Calculated properties

compound & system & theory & remark & result \\
\hline
clean α-Al$_2$O$_3$(0001) surface & ordered monolayer of the thiol C7H8S (R-SH → RS* + H*, R = benzyl, H* on a surface anion), surface density 5.11 molecules per nm², 2 in each cell & optB88-vdW on rev-vdW-DF2 geometries & not checked against measurements & ΔE$_{rxn}$ per molecule (vs uncoated surface + gas, negative if favourable) -2.02 eV \\
unmodified gold (111) & ordered monolayer of the phosphonic acid C11H23O3P (R-PO(OH)2 → RPO3H* + ½ H2, R = undec-10-enyl), surface density 3.92 molecules per nm², 2 in each cell & BEEF-vdW on rev-vdW-DF2 geometries & not checked against measurements; without the herringbone reconstruction & ΔE$_{rxn}$ per molecule (vs uncoated surface + gas, negative if favourable) -0.60 eV; substrate workfunction (WF) before SAM deposition 5.39 eV \\
adsorbate-free AlN(10$\bar{1}$0) & ordered monolayer of the carboxylic acid C12H22O2 (R-COOH → RCOO* + H*, R = undec-10-enyl, H* on a surface anion), surface density 3.24 molecules per nm², 1 in each cell & rev-vdW-DF2 & not checked against measurements & ΔE$_{rxn}$ per molecule (vs uncoated surface + gas, negative if favourable) -5.31 eV; grafting energy per unit area from the vapour onto the ungrafted surface (negative = favourable) -17.2 eV/nm² \\
bare NiAl(110) & ordered monolayer of the carboxylic acid C11H5F17O2 (R-COOH → RCOO* + ½ H2, R = 1H,1H,2H,2H-perfluorodecyl), 2.47 molecules per nm², 2 per cell & r²SCAN+rVV10 on rev-vdW-DF2 geometries & not checked against measurements & ΔE$_{rxn}$ per molecule (vs uncoated surface + gas, negative if favourable) -2.27 eV; substrate workfunction (WF) before SAM deposition 4.85 eV \\
unmodified platinum (111) & ordered monolayer of the sulfonic acid C10H5F17O3S (R-SO3H → RSO3* + ½ H2, R = 1H,1H,2H,2H-perfluorodecyl), surface density 3 molecules per nm², 1 in each cell & r²SCAN+rVV10 on rev-vdW-DF2 geometries & not checked against measurements & ΔE$_{rxn}$ per molecule (vs uncoated surface + gas, negative if favourable) -1.51 eV; substrate workfunction (WF) before SAM deposition 5.84 eV \\
bare Ta(110) & ordered monolayer of the thiol C11H24S (R-SH → RS* + ½ H2, R = undecyl), 3.72 molecules per nm², 2 per cell & BEEF-vdW on rev-vdW-DF2 geometries & not checked against measurements & ΔE$_{rxn}$ per molecule (vs uncoated surface + gas, negative if favourable) -3.22 eV; substrate workfunction (WF) before SAM deposition 5.01 eV \\
unmodified aluminum (111) & ordered monolayer of C6H6O (R-OH → RO* + ½ H2, R = phenyl), surface density 4.15 molecules per nm², 2 in each cell & optB88-vdW on rev-vdW-DF2 geometries & not checked against measurements; a thicker slab binds a little more weakly & ΔE$_{rxn}$ per molecule (vs uncoated surface + gas, negative if favourable) -1.62 eV \\
bare tetragonal SrTiO3(001), SrO-ended & ordered monolayer of the amine C12H27N (R-NH2 → RNH2*, R = dodecyl), 3.3 molecules per nm², 1 per cell & rev-vdW-DF2 & not checked against measurements & ΔE$_{rxn}$ per molecule (vs uncoated surface + gas, negative if favourable) -1.65 eV; grafting energy per unit area from the vapour onto the ungrafted surface (negative = favourable) -5.4 eV/nm² \\
bare Ni(111) & ordered monolayer of the carboxylic acid C13H26O2 (R-COOH → RCOO* + ½ H2, R = dodecyl), 3.85 molecules per nm², 1 per cell & r²SCAN+rVV10 on rev-vdW-DF2 geometries & not checked against measurements & ΔE$_{rxn}$ per molecule (vs uncoated surface + gas, negative if favourable) -2.14 eV; substrate workfunction (WF) before SAM deposition 5.00 eV \\
unmodified iridium (111) & ordered monolayer of the alcohol C12H26O (R-OH → RO* + ½ H2, R = dodecyl), surface density 5.24 molecules per nm², 1 in each cell & BEEF-vdW on rev-vdW-DF2 geometries & not checked against measurements; a thicker slab probably binds a little more strongly & ΔE$_{rxn}$ per molecule (vs uncoated surface + gas, negative if favourable) -0.64 eV \\
bare wurtzite ZnO(10-10) & ordered monolayer of the thiol C11H25NS (R-SH → RS* + H*, R = 11-aminoundecyl, H* on a surface anion), 4.47 molecules per nm², 3 per cell & BEEF-vdW on rev-vdW-DF2 geometries & not checked against measurements & ΔE$_{rxn}$ per molecule (vs uncoated surface + gas, negative if favourable) -2.26 eV \\
bare W$_2$N(001) crystallizing in the tetragonal β-Mo$_2$N type & ordered monolayer of the carboxylic acid C19H38O2 (R-COOH → RCOO* + ½ H2, R = octadecyl), surface density 3.64 molecules per nm², 2 in each cell & r²SCAN+rVV10 on rev-vdW-DF2 geometries & not checked against measurements; the uncoated surface has a lower, rebuilt form & ΔE$_{rxn}$ per molecule (vs uncoated surface + gas, negative if favourable) -4.44 eV \\
bare hexagonal La2O3(0001) & ordered monolayer of the sulfonic acid C8H18O3S (R-SO3H → RSO3* + H*, R = octyl, H* on a surface anion), 4.99 molecules per nm², 2 per cell & r²SCAN+rVV10 on rev-vdW-DF2 geometries & not checked against measurements; includes a rearrangement of the surface & ΔE$_{rxn}$ per molecule (vs uncoated surface + gas, negative if favourable) -2.81 eV \\
adsorbate-free MgO(100) & ordered monolayer of the sulfonic acid C10H5F17O3S (R-SO3H → RSO3* + H*, R = 1H,1H,2H,2H-perfluorodecyl, H* on a surface anion), surface density 3.25 molecules per nm², 2 in each cell & optB88-vdW on rev-vdW-DF2 geometries & not checked against measurements & ΔE$_{rxn}$ per molecule (vs uncoated surface + gas, negative if favourable) -3.30 eV \\
pristine ($\bar{1}$11) facet of monoclinic-phase ZrO$_2$ & ordered monolayer of the carboxylic acid C12H24O2 (R-COOH → RCOO* + H*, R = undecyl, H* on a surface anion), surface density 2.25 molecules per nm², 1 in each cell & r²SCAN+rVV10 on rev-vdW-DF2 geometries & not checked against measurements & ΔE$_{rxn}$ per molecule (vs uncoated surface + gas, negative if favourable) -3.34 eV \\
unmodified rhenium (0001) & ordered monolayer of the amine C6H7N (R-NH2 → RNH2*, R = phenyl), surface density 5.08 molecules per nm², 2 in each cell & optB88-vdW on rev-vdW-DF2 geometries & not checked against measurements; not every molecule is bonded to the surface & ΔE$_{rxn}$ per molecule (vs uncoated surface + gas, negative if favourable) -1.09 eV \\